Compound; Space group; Case; Method; Remark; Result
orthorhombic TiSi2; Fddd, No. 70; free-standing 0.87 nm thick (111) film, shortest axis a, longest axis c, slab of 14 atomic planes terminated by Si on both sides, cut 0.28 Å above the next Si plane, top face carrying an ordered O layer at 4.4 atoms nm⁻², at 300 K with current in the [1-10] direction; PBEsol on rescaled r2SCAN geometries; "not checked against measurements; partly reconstructed from the ideal cut"; "ballistic conductance per unit width 4.38 G₀/nm; Sharvin conductance per unit area 0.392 ×10¹⁵ S/m²; ballistic conductance per area normalized to the bulk value 0.628; conductivity normalised by its bulk value at the same constant τ 0.294"
tetragonal TaAs; I4_1md, No. 109; free-standing 1.17 nm thick (001) film, asymmetric slab of 8 atomic layers, ordered O adlayer (8.4 atoms/nm²) on the Ta-terminated top surface, 300 K, transport along the lower-conductivity in-plane <100> direction; PBEsol on rescaled r2SCAN geometries; not checked against measurements; "ballistic conductance per unit width at E − EF = -0.2 eV 6.55 G₀/nm; ballistic conductance per unit width at E − EF = -0.1 eV 5.82 G₀/nm; ballistic conductance per unit width at E − EF = +0.1 eV 3.67 G₀/nm; ballistic conductance per unit width at E − EF = +0.2 eV 3.59 G₀/nm"
orthorhombic Ru2Si; Pnma, No. 62; free-standing 0.7 nm thick (100) film, 16 atomic planes, Ru termination top and bottom, bulk-truncated d12(Ru–Si) = 0.18 Å, 300 K, I ∥ [001]; PBEsol + non-self-consistent spin-orbit coupling on rescaled r2SCAN geometries; "not checked against measurements; functionals differ widely on its moments"; "ballistic conductance per unit width 3.03 G₀/nm; Sharvin conductance per unit area 0.335 ×10¹⁵ S/m²; ballistic conductance per area normalized to the bulk value 0.656; conductivity normalised by its bulk value at the same constant τ 0.374"
Nb3Al; Pm-3n; free-standing 0.46 nm thick (100) film, 3 atomic layers, both faces Al/Nb-terminated, 300 K, current along the less conductive in-plane <100> axis; RPBE on rescaled r2SCAN geometries; "not checked against measurements; functionals differ widely on its moments"; "ballistic conductance per unit width 4.29 G₀/nm; Sharvin conductance per unit area 0.724 ×10¹⁵ S/m²; ballistic conductance per area normalized to the bulk value 0.754; conductivity normalised by its bulk value at the same constant τ 0.941; percentage of ballistic conductance carried by majority-spin electrons 60 %"
trigonal Pt2Al3; P-3m1, No. 164; free-standing 1.06 nm thick (01-12) film, at 300 K, for charge transport in the [01-1-1] direction in a slab of 15 atomic planes; PBEsol + non-self-consistent spin-orbit coupling on rescaled r2SCAN geometries; not checked against measurements; "ballistic conductance per unit width 2.95 G₀/nm; Sharvin conductance per unit area 0.216 ×10¹⁵ S/m²; ballistic conductance per area normalized to the bulk value 0.507; conductivity normalised by its bulk value at the same constant τ 0.206"
Al2Sc; Fd-3m; free-standing 0.5 nm thick (100) film, 5 atomic layers, both faces Al-terminated, 300 K, current along the more conductive in-plane <110> axis; DFT (r2SCAN); not checked against measurements; "ballistic conductance per unit width at E − EF = -0.2 eV 3.71 G₀/nm; ballistic conductance per unit width at E − EF = -0.1 eV 3.62 G₀/nm; ballistic conductance per unit width at E − EF = +0.1 eV 2.69 G₀/nm; ballistic conductance per unit width at E − EF = +0.2 eV 2.80 G₀/nm"
cubic PtAl2; Fm-3m, No. 225; free-standing 1.46 nm thick (110) film, at 300 K, for charge transport in the [1-10] direction in a slab of 7 atomic planes; PBEsol on rescaled r2SCAN geometries; not checked against measurements; "ballistic conductance per unit width at E − EF = -0.2 eV 12.1 G₀/nm; ballistic conductance per unit width at E − EF = -0.1 eV 12.9 G₀/nm; ballistic conductance per unit width at E − EF = +0.1 eV 13.1 G₀/nm; ballistic conductance per unit width at E − EF = +0.2 eV 13.5 G₀/nm"